compound, symmetry, system, theory, remark, result
HfPt2Au, P4/mmm, "(110)-oriented surface, 7.3 Å film", DFT (LDA), doubtful: it includes the strain energy of another functional's geometry, surface energy σ 1.67 J m⁻²
Ba2YO3F, P4/nmm, "(100)-oriented surface, 4.3 Å film", TM, -, ionization potential 3.76 eV
ZrNi2Si2, I4/mmm, "Y substituting for Zr, 1 in 5", DFT (LDA), -, average DOS within approximately ±0.4 eV of the Fermi level 0.606 states/eV per atom
Ir5RhCo8, C2, -, DFT (PBEsol), -, net spin moment 0.82 μB per atom
CoNi2Si6, C2/m, "(100)-oriented surface, 5.7 Å film", DFT (PBEsol), -, surface energy σ 1.75 J m⁻²
Y2Si2O7, P43212, -, DFT (LDA), -, reciprocal of the direction-averaged inverse hole effective mass 3.232 m_e
Sc5SiTe4, I4/m, "(100)-oriented surface, 18.2 Å film", DFT (LDA), -, work function Φ 3.62 eV
CaFe2Si2, Fmmm, -, hybrid DFT (HSE06), doubtful: the cell isn't fully relaxed, average DOS within approximately ±0.4 eV of the Fermi level 0.367 states/eV per atom; spin polarisation near the Fermi level -3.77 %; maximum local spin moment 2.654 μ_B
Au3In2Sb, Cmcm, -, hybrid DFT (HSE06), doubtful: it includes the strain energy of another functional's geometry, heat of formation -0.18 eV/atom
PdTl2, I4/mcm, "substitutional Li on the Pd site, 1 in 8", DFT (LDA), -, average DOS within approximately ±0.4 eV of the Fermi level 0.418 states/eV per atom
V11Ir, Immm, "(001)-oriented surface, 18.7 Å film", DFT (PBEsol), -, work function Φ 4.84 eV
KO3I, P21/m, "(010)-oriented surface, 12.7 Å film", SCAN, -, electron affinity χ 2.65 eV
Ta4NbCN4, P3m1, "neutral Ta antisite on the Nb site, 40-atom cell, from the pure elements", PET-MAD-S 1.6 (machine-learned potential), -, defect formation energy -0.02 eV
Sn2Si5CGe6, P1, "neutral Sn vacancy, 42-atom cell, from the pure elements", PET-OMAD-S (machine-learned potential), -, defect formation energy 2.51 eV
RaSr2S3, P-3m1, -, DFT (PBEsol), -, heat of formation -2.11 eV/atom
Zr2Cu, I4/mmm, "(110)-oriented surface, 9.0 Å film", DFT (r2SCAN), -, surface energy σ 1.86 J m⁻²
LaPdSi, P63/mmc, "substitutional Sn on the Si site, 1 in 8", DFT (r2SCAN), -, average DOS within approximately ±0.4 eV of the Fermi level 0.713 states/eV per atom
Zr6Ru5Pd, Immm, -, hybrid DFT (HSE06), doubtful: it includes the strain energy of another functional's geometry, heat of formation -0.81 eV/atom
Pt3Ag5, R-3m, "Cu substituting for Ag (site 1 of 3), 1 in 20", DFT (r2SCAN), -, energy of substitution 0.04 eV
Ti3VMo4Pd4, I4mm, -, r2SCAN+SOC, -, average DOS within approximately ±0.4 eV of the Fermi level 0.621 states/eV per atom; excess enthalpy over a mechanical mixture of P4/nmm VMoPd and P4/nmm TiMoPd -3.213 meV/atom
Y3ScAl4, Im-3m, -, DFT (LDA), doubtful: it includes the strain energy of another functional's geometry, heat of formation -0.42 eV/atom
MgZnSc4Se8, F-43m, -, DFT (r2SCAN), -, calculated density 4.384 g/cc; nearest-neighbor distance averaged over all atoms 2.566 Å; lattice constant a 11.09 Å; mean Mg–neighbor distance (4 nearest neighbors) 2.541 Å; mean Zn–neighbor distance (4 nearest neighbors) 2.489 Å
chromium(III) nitride (CrN), P63/mmc, "(11-20)-oriented surface, 4.0 Å film", DFT (r2SCAN), -, average DOS within approximately ±0.2 eV of the Fermi level 0.713 states/eV per atom
Ag7AuGe2Sb, Cm, -, hybrid DFT (HSE06), -, theoretical band gap 0.00 eV